First-principles data

harmonic transition-state theory on RPBE//rev-vdW-DF2 predicts that SiH₄(a) → SiH₃(a) + H(a) on the Mo(110) surface with a preadsorbed oxygen density of 8.0 atoms/nm² (1.12 nm² cell) (remark: the layer rearranges into a higher form than its reference, and a lower one may exist; an adsorbed state may be short-lived; it may split as it lands) has a log10 of the forward rate constant in s⁻¹ at 200 °C of 10.4, a log10 of the forward rate constant in s⁻¹ at 300 °C of 10.9 and a log10 of the forward rate constant in s⁻¹ at 400 °C of 11.3.
LAK + Landauer transport predicts that B substituting for Si at the (101) twin boundary in C54 TiSi₂ (1.24 solute atoms per nm², with a the shortest axis and c the longest) (remark: the same calculation in r2SCAN missed its lab check on pure metals' clean boundaries; may not be converged) has an excess specific resistance relative to the clean boundary of -0.005 fΩ m², a resistance-area product of 0.960 fΩ m², a ⟨R⟩, average electron reflection probability of 38.3 % and a Landauer–Büttiker conductance per unit area of 0.3991 ×10¹⁵ S/m².
scalar-relativistic Hartree-Fock predicts that an isolated pair of neutral Al and La atoms (lowest electronic state found, relative to the separate atoms) (remark: not checked against measurements) has a pair potential V(r) at r = 0.6 Å of 791.1 eV, a pair potential V(r) at r = 0.7 Å of 479.2 eV, a pair potential V(r) at r = 0.8 Å of 301.3 eV, a pair potential V(r) at r = 0.9 Å of 200.7 eV, a pair potential V(r) at r = 1 Å of 140.5 eV and a pair potential V(r) at r = 1.1 Å of 101.0 eV.
r2SCAN+rVV10 predicts that the reaction HfCp(NMe2)3 → Hf(C5H5)(NMe2)2* + NMe2* (HfCp(NMe2)3 = (cyclopentadienyl)tris(dimethylamido)hafnium) at a full inhibitor layer of benzotriazole (bound by benzotriazole → C6H5N3*; 2.0 per nm²) on bare (110) face of tungsten (1.48 nm² cell) (remark: an unconfirmed saddle) has a Bader partial charge on the reacting W atom in the transition-state structure of 0.54 e, a Bader partial charge on the reacting Hf atom in the transition-state structure of 2.26 e and a Bader partial charge on the reacting N atom in the transition-state structure of -1.16 e.